Calculated properties

compound, symmetry, system, theory, remark, substitution energy [eV]
HfV3O8, #47, "Fe_V defect (site 1 of 3), 1 in 9", r2SCAN, -, 3.27
ZnTe, F-43m, "Re substituting for Zn, 1 in 16", r2SCAN, -, 4.76
hafnium trisulfide, #11, "Zn_Hf defect, 1 in 12", optB88-vdW, doubtful: it includes the strain energy of another functional's geometry, 5.49
In8N3As5, #119, "Sb_As defect (site 2 of 2), 1 in 10", PET-MAD-S 1.6 (machine-learned potential), -, 0.96
NbW3S3Se5, Pm, "N substituting for S (site 2 of 3), 1 in 6", PET-OMat-S (machine-learned potential), doubtful: it includes the strain energy of another functional's geometry, 1.82
Ga7Te10, R32, "I substituting for Te (site 1 of 5), 1 in 20", r2SCAN, -, 0.88
W2C, P-31m, "Sc substituting for W, 1 in 18", r2SCAN+SOC, -, -1.77
W3MoS7Te, P3m1, "Bi substituting for Te, 1 in 4", r2SCAN+D3(BJ), -, 1.36
TiGeSe6, #2, "substitutional vanadium on the titanium site, 1 in 4", rVV10, -, 1.44
FeB-type titanium monosilicide, #62, "Ag_Ti defect, 1 in 16", AM05, doubtful: it includes the strain energy of another functional's geometry, 3.35
zinc-blende InAs, F-43m, "Ru substituting for In, 1 in 16", r2SCAN+D3(BJ), -, 2.23
Ga4N3As, Pm, "Sb substituting for As, 1 in 4", HSE06, doubtful: it includes the strain energy of another functional's geometry, 2.18
Y5N, R-3m, "C substituting for N, 1 in 4", MACE-MPA-0 (machine-learned potential), -, 2.20
LaGa2Si2, #164, "As_Si defect, 1 in 18", vdW-DF3-opt2, doubtful: it includes the strain energy of another functional's geometry, -0.71
ordered In0.625Ga0.375As, #146, "Pb_Ga defect, 1 in 6", PBEsol, -, 0.72
VCo2Si3, #160, "Ir_Co defect (next to 5 Si and 3 V), 1 in 8", HSE06, -, -0.66
SbSnPS6, R3, "Pb substituting for Sb, 1 in 4", LDA, doubtful: it includes the strain energy of another functional's geometry, -0.11
silver aluminate, #33, "Ir_Ag defect, 1 in 8", HSE06, -, 2.65
ordered W0.5Mo0.5SeTe, #164, "Br_Te defect (site 2 of 2), 1 in 16", LDA, doubtful: it includes the strain energy of another functional's geometry, -0.15
Mg2MnIr5B2, #127, "Cu_Ir defect (4-fold site), 1 in 20", r2SCAN, not the ground state, 0.94
CaRuRhC2, #119, "Mn_Ru defect, 1 in 5", r2SCAN-L, doubtful: it includes the strain energy of another functional's geometry, -0.42
Ba5Ga5Sn, #187, "Pb_Sn defect, 1 in 4", HSE06, -, 0.10
C15 NbCo2, -, "Bi_Co defect, 1 in 16", HSE06, -, 0.33
Fe5NiB6, #38, "Se_B defect (site 1 of 4), 1 in 18", r2SCAN, doubtful: the cell isn't fully relaxed, 5.01